First-principles data

Calculations on a Zn atom (bonded to 4 O; 3.24 Å from the defect) at interstitial H (charge +1; as a hydroxyl; nearest metals In at 2.4 Å, In at 2.6 Å, Ga at 2.9 Å, Ga at 3.0 Å and Zn at 3.2 Å) in amorphous InGaZnO4 of low density (5.24 g/cm³) with r2SCAN (remark: not checked against measurements; a learned potential made the glass; without the cell's charged background, about 0.2 eV higher per unit of positive charge; with the core hole its sign may differ) yield an initial-state Zn 1s core-level shift (CLS) from the mean Zn binding energy in the defect-free film of 0.07 eV and an initial-state Zn 1s core-level shift (CLS) from the same atom's binding energy in the pristine structure of 0.07 eV.
Calculations on Ta(NH2)(HI)I adsorbed on the nitrogen-terminated (10-11) face of epsilon-phase TaN with rev-vdW-DF2 (remark: some starts fell apart, so it may be short-lived) yield a Bader charge on the adsorbate (net) of 0.31 e, an adsorption-induced work function shift Δφ for a surface area of 1.12 nm² per adsorbate of -0.54 eV and a highest harmonic wavenumber of the adsorbate of 3397 cm⁻¹.
Calculations on the reaction HfCp(OMe)3 → C8H13HfO3* + H* (by C-H scission, with the H going to the surface's N; HfCp(OMe)3 = (cyclopentadienyl)trimethoxohafnium) on clean (100)-oriented TiN surface (1.16 nm² supercell) with r²SCAN+rVV10 (remark: not checked against measurements) yield a reaction energy before product desorption, relative to the separated reactants of -2.30 eV.
With DD-PBE0 on HSE06 geometries, we obtain for an oxygen divacancy in A-type lanthanum oxide (charge -3, spin 3/2, on the O site with 4 La at a mean 2.39 Å and the O site with 4 La at a mean 2.39 Å, about C2h symmetry, nucleus: La with 7 O at 2.37 to 2.78 Å, 3.8 Å from the atom with the most spin, mean of 2 alike) (remark: the ground state is unsure) a Voronoi atomic spin population ρ of -0.064 electrons.
With PBE0-D3(BJ)//ωB97X-D3(BJ), we obtain for the gas-phase dissociative electron attachment e⁻ + WCpH → WCp + H⁻ (remark: not checked against measurements; a ground state's spin is unsure; a structure keeps a stray imaginary mode) a thermochemical onset at 0 K of 2.85 eV.
Calculations on the intrinsic SF on (111) in indium antimonide (InSb) in F-43m with r2SCAN yield a planar fault energy of 33.8 mJ/m² and an unrelaxed fault energy of 34.5 mJ/m².
Calculations on In and La co-doped wurtzite AlN (12.5% and 12.5% of cation sites, respectively) (fully relaxed, single Al36In6La6N48 SQS) with r²SCAN+rVV10 yield an average volume per cation of 24.01 Å3, a ratio of lattice constants c/a of 1.598 and a mean wurtzite internal parameter u of 0.3829.
With transition-state theory on rev-vdW-DF2//r²SCAN+rVV10, we obtain for the reaction O-[C4H12NSi]* + Ru(EtCp)(dmpd) → O-Ru(EtCp)* + [C4H12NSi]dmpd (Ru(EtCp)(dmpd) = (2,4-dimethylpentadienyl)(ethylcyclopentadienyl)ruthenium) at a full inhibitor layer of bis(dimethylamino)dimethylsilane (bound by SiMe2(NMe2)2 + H* → SiC4H12N* + C2H7N; 2.1 per nm²), less one molecule per cell, on amorphous SiO2 film surface with an areal OH density of 4.1/nm² (supercell area 1.45 nm², p_gas = 10 Pa) (remark: not checked against measurements; from a constrained structure, not a true saddle; one patch of a glass that a learned potential made; the final products' energy is unknown; the reference layer relaxed to a lower form; the slab has a lower form; with estimated vibrations) a log10 of the site-normalised net rate (s⁻¹) at 150 °C, parallel reactions not considered of -36.4, a log10 of the site-normalised net rate (s⁻¹) at 250 °C, parallel reactions not considered of -29.7 and a log10 of the site-normalised net rate (s⁻¹) at 350 °C, parallel reactions not considered of -25.2.
With LC-ωPBE-D3(BJ)/SMD//B3LYP-D4, we obtain for the aqueous cleavage of the Si-Ge bond of SiH2(GeH3)-GeH3 (a cluster model of SiGe) by HF (3 further explicit waters, etchant at 1 mol/L, associative path) (remark: this method missed its lab check; ωB97M-V's barriers for Ge and SiGe are far above those from measured etch rates) a ΔG‡(25 °C, largest rise from reactants or any earlier minimum) of 104.0 kJ mol⁻¹ and a log10 of the pseudo-first-order Eyring rate constant per bond in s⁻¹ at 25 °C and 1 mol/L etchant of -5.4.
Calculations on IrLaP in I4_1md (r2SCAN-relaxed structure) with r²SCAN with spin–orbit coupling + Boltzmann transport with a constant mean free path (remark: the same calculation in r2SCAN missed its lab check; a component's sign depends on the scattering that is assumed) yield a 295 K ordinary Hall coeff. (low field, B along a, − for electrons, + for holes) of 3.05 ×10⁻¹⁰ m³/C, an ordinary weak-field Hall coefficient at 295 K with the field along the c axis (negative for electron-like carriers) of 0.484 ×10⁻¹⁰ m³/C and an ordinary RH at 295 K (low-field limit, directional average, negative if electron-like) of 2.19 ×10⁻¹⁰ m³/C.
Calculations on a free-standing (110) film of 8 cation layers cut from polar orthorhombic (Pca21) Hf0.5Zr0.5O2 (polar axis c, Hf and Zr in alternate planes, with 1 NH3 taken up on each face per 37 Å² cell) with r²SCAN on r²SCAN+rVV10 geometries (remark: not checked against measurements) yield a specific surface energy (mean of both faces, relative to the crystal and free NH3 at 0 K) of 1.07 J/m^2, an E_form from bulk monoclinic P21/c and free molecular NH3 at 0 K of 364.0 meV per cation, an energy of the parent bulk crystal relative to the bulk monoclinic (P21/c) phase of 55.3 meV per cation and an energy of adsorption on the initially bare film, per NH3 (negative when energetically favoured) of -1.488 eV.
Calculations on the gas-phase reaction CuCl(vtms) → CuCl + SiMe3(vinyl) (vtms: vinyltrimethylsilane) with a collision-limit estimate on CCSD(T)//PBE0-D3(BJ) (remark: not checked against measurements) yield a log10 of an upper bound on the high-pressure rate constant in s⁻¹ at 200 °C of -3.9, a log10 of an upper bound on the high-pressure rate constant in s⁻¹ at 300 °C of -0.1 and a log10 of an upper bound on the high-pressure rate constant in s⁻¹ at 400 °C of 2.6.